First-principles data

Formula	Space group	Case	Functional	Remark	Result
BiNiIn	F-43m	-	LDA	-	density of states within about 0.2 eV of the Fermi level 0.404 states/eV per atom; mean Fermi velocity 7.901 10⁵ m/s
LaCuAl6	P4/mmm	-	HSE06	-	density of states within about 0.2 eV of the Fermi level 0.220 states/eV per atom
CsCl-type RuV	-	+3% biaxial strain in (110), no Poisson relaxation	LDA	-	density of states within about 0.2 eV of the Fermi level 1.869 states/eV per atom; mean Fermi velocity 2.655 10⁵ m/s; energy relative to the unstrained cell 44.56 meV/atom; mean in-plane stress, positive in tension 16.82 GPa
InOs<sub>2</sub>Ta	Fm-3m	-	AM05	-	density of states within about 0.2 eV of the Fermi level 0.064 states/eV per atom
GaSrN	P4/nmm	-	HSE12s	-	density of states within about 0.2 eV of the Fermi level 0.151 states/eV per atom
Fe2NiSi	F-43m	-	HSE06	-	density of states within about 0.2 eV of the Fermi level 0.118 states/eV per atom; spin polarisation near the Fermi level 98.51 %; largest spin moment on one atom 3.244 μB
Nb<sub>3</sub>TaSe<sub>2</sub>	P4mm	-	HSE06+D3(BJ)	-	density of states within about 0.2 eV of the Fermi level 0.345 states/eV per atom
Zn<sub>2</sub>CuZr	F-43m	keeping the ZrAuZn<sub>2</sub> lattice	r2SCAN	-	density of states within about 0.2 eV of the Fermi level 0.364 states/eV per atom; mean Fermi velocity 6.520 10⁵ m/s; Drude plasma energy (mean over directions) 5.054 eV; resistivity times mean free path, ρλ (mean over directions) 13.10 10⁻¹⁶ Ω m²
Fe<sub>3</sub>Cd<sub>2</sub>Si	R-3m	-	HSE06	-	density of states within about 0.2 eV of the Fermi level 0.286 states/eV per atom; spin polarisation near the Fermi level -42.03 %; shear modulus (Hill average) 64.96 GPa; Young's modulus (Hill average) 160.2 GPa; elastic constant C11 188.3 GPa; elastic constant C12 66.85 GPa
InZr<sub>4</sub>B<sub>2</sub>Se	P-6m2	keeping the Zr<sub>4</sub>InC<sub>2</sub>Se lattice	vdW-DF3-opt1	-	density of states within about 0.2 eV of the Fermi level 0.519 states/eV per atom
Hf<sub>3</sub>Se<sub>2</sub>	I4/mmm	-	HSE06+D3(BJ)	-	density of states within about 0.2 eV of the Fermi level 0.259 states/eV per atom; shear modulus (Hill average) 75.85 GPa; Young's modulus (Hill average) 182.1 GPa; elastic constant C11 235.3 GPa; elastic constant C12 115.0 GPa; elastic constant C13 53.09 GPa
SnTeH<sub>2</sub>	R-3m	-	rVV10	-	density of states within about 0.2 eV of the Fermi level 0.383 states/eV per atom
AuZr<sub>2</sub>B<sub>2</sub>	Cmmm	keeping the Ti<sub>2</sub>AuB<sub>2</sub> lattice	r2SCAN	-	density of states within about 0.2 eV of the Fermi level 0.319 states/eV per atom; Drude plasma energy (mean over directions) 5.154 eV; resistivity times mean free path, ρλ (mean over directions) 12.13 10⁻¹⁶ Ω m²
Ga4Sn	C2/m	-	OFR2	-	density of states within about 0.2 eV of the Fermi level 0.318 states/eV per atom
Y2PdSn3	Cm	on the lattice of Ca2PdSn3	AM05	doubtful: a control may not isolate what it is meant to, or may not be quite as described	density of states within about 0.2 eV of the Fermi level 0.500 states/eV per atom
Ti<sub>3</sub>VSi<sub>2</sub>Ge<sub>2</sub>	Pm	-	r²SCAN+D3(BJ)	-	density of states within about 0.2 eV of the Fermi level 0.560 states/eV per atom